optB88-vdW run on Sc2InGa2N5 (C2/m) (remark: doubtful) finished: hole mass (harmonic mean over directions) = 0.523 m_e
PBEsol run on Sn2Se5 (C2/m, monoclinic) (remark: doubtful) finished: hole mass (harmonic mean over directions) = 0.198 m_e
rVV10 run on VNO2F6 (Cmmm, orthorhombic) (remark: doubtful) finished: hole mass (harmonic mean over directions) = 5.614 m_e
PBEsol run on CsKLiSb (R3m, rhombohedral) (remark: doubtful: the gap is so narrow that the bands may be inverted) finished: hole mass (harmonic mean over directions) = 0.770 m_e
rMS-RPBEl run on MgSb2 (I4122, tetragonal) finished: hole mass (harmonic mean over directions) = 0.206 m_e
TASK run on Ba2TiPtO6 (Fm-3m, cubic) (remark: doubtful) finished: hole mass (harmonic mean over directions) = 2.027 m_e
SOGGA11 run on Ca3In2As4 (C2/m, monoclinic) finished: hole mass (harmonic mean over directions) = 0.305 m_e
r2SCAN run on Li2MgI4 (C2/m, monoclinic) finished: hole mass (harmonic mean over directions) = 0.774 m_e
revTPSS run on ordered AlP0.75As0.25 (P-4m2, tetragonal) finished: hole mass (harmonic mean over directions) = 0.351 m_e
r2SCAN run on K3BrCl2F6 (C2/m, monoclinic) (remark: doubtful) finished: hole mass (harmonic mean over directions) = 3.718 m_e
PBEsol run on K2SBr6 (Fm-3m) (remark: doubtful) finished: hole mass (harmonic mean over directions) = 0.925 m_e
TASK run on BaSrTe2 (R3m) finished: hole mass (harmonic mean over directions) = 0.490 m_e
PBEsol run on KIBr (C2/m, monoclinic) (remark: doubtful) finished: hole mass (harmonic mean over directions) = 1.866 m_e
PBEsol run on CaMgTe2 (R-3m, rhombohedral) finished: hole mass (harmonic mean over directions) = 0.321 m_e, shear modulus (Hill average) = 26.66 GPa, Young's modulus (Hill average) = 66.84 GPa, elastic constant C11 = 78.54 GPa, elastic constant C12 = 26.58 GPa
LDA run on CaGa2O4 (Fd-3m) finished: hole mass (harmonic mean over directions) = 3.352 m_e, shear modulus (Hill average) = 42.45 GPa, Young's modulus (Hill average) = 117.7 GPa, elastic constant C11 = 194.3 GPa, elastic constant C12 = 160.4 GPa
r2SCAN run on Mg3CdZn2O6 (P3m1, trigonal) finished: hole mass (harmonic mean over directions) = 0.947 m_e